First-principles data

* Ru_ML/Cu(111) (pseudomorphic): r2SCAN+rVV10 (remark: the slab's magnetism may be an artefact; the added element's arrangement is assumed) WF 5.63 eV
* gas-phase dissociative electron attachment e⁻ + Rh(NMe2) → Rh⁻ + NMe2: ωB97M-V//ωB97X-D3(BJ) (remark: not checked against measurements; an atom's spin-orbit lowering may be too small) thermodynamic threshold energy at 0 K 1.30 eV
* Ca-doped m-ZrO₂ (P21/c), 3.12 cat% Ca, with 1.56% compensating O vacancies, epitaxially strained to the (001) plane of the polar phase at -2% biaxial strain, in its own lowest-energy orientation, single Zr₃₁CaO₆₃ SQS: r2SCAN+rVV10 crystal density 5.890 g/cm³, effective polar phonon frequency ω_eff 365 cm^-1
* surface reaction AlI₃_ads → AlI₂_ads + I_ads on single-crystal Mo(111): rev-vdW-DF2 (remark: it probably has a faster way to split) d(Al–I) at the transition state for the bond being cleaved 3.67 Å, magnitude of the imaginary vibrational wavenumber at the saddle point, slab kept rigid 30 cm^-1, Bader charge on the adsorbate in the transition state (net) -0.49 e, ZPE correction to Ea,fwd 0.00 eV
* loss of C₂H₅* from Zn(C₂H₅)* to leave Zn* on the Ir(111) facet: RPBE//rev-vdW-DF2 (remark: this method puts whole depositions too far uphill) surface reaction energy ΔE, each adsorbate in its own cell 0.22 eV
* the reaction Ru(CH3C(O)CHC(CH2)O)(acac)2* → Ru(acac)2* + CH3C(O)CHC(CH2)O* on Ru(0001), acac: acetylacetonate: r2SCAN+rVV10//rev-vdW-DF2 (remark: this method puts whole depositions too far uphill; close to its periodic image, so may depend on the cell's size) surface reaction energy ΔE, each adsorbate in its own cell -0.44 eV
* the reaction AlH(Me-amd)* → AlH* + Me-amd* on Rh(111), Me-amd: N,N'-dimethylacetamidinate: RPBE//rev-vdW-DF2 (remark: DFT didn't follow the whole path) ETS − EIS, with the adsorbed reactant as initial state 1.63 eV
* Si–O bond scission in aqueous Si(OH)₃-OSiH₃, a molecular model of SiO₂, by H2O with the aid of HF, with 3 extra explicit water molecules and 1 M etchant, via an associative route: B3LYP-D4/C-PCM (remark: this method missed its lab check) Gibbs free energy increase at 25 °C between the two points that define the ωB97M-V barrier 92.2 kJ/mol
* argutite (germanium oxide), Cl interstitial (Clᵢ): r²SCAN Bader charge on Cl for defect charge state q = +3 0.98 e, Bader charge on Cl for defect charge state q = +2 0.55 e, Bader charge on Cl for defect charge state q = +1 0.23 e, Bader charge on Cl for defect charge state q = -1 -0.59 e
* SH⁻ + Ta(SH)₃ fragmentation channel in DEA to gaseous Ta(SH)₄: B2GP-PLYP-D3(BJ)//ωB97X-D3(BJ) (remark: not checked against measurements; a ground state's spin is unsure) thermodynamic threshold energy at 0 K 1.59 eV
* single Cu atom adsorbed on a pseudomorphic Ag bilayer on W(110): RPBE (remark: the same calculation in r2SCAN+rVV10 missed its lab check on metal adatoms; the added element's arrangement is assumed) E_ads (vs. isolated atom, negative = bound) -2.141 eV
* fully oxygen-covered TiN(111), with the O adatoms extending the N sublattice and a third of them carrying H, B atom (bonded to 3 F, and to O of the surface) of intact adsorbed BF3, surface coverage 1.08 nm⁻²: r2SCAN on r2SCAN+rVV10 geometries (remark: an idealized termination) ground-state Bader charge of B 2.46 e, atoms-in-molecules (AIM) charge on B with the core vacancy present and its charge counted 2.26 e, screening electrons gained by the adsorbate with the core hole (Bader count, which overstates charge transfer) 0.57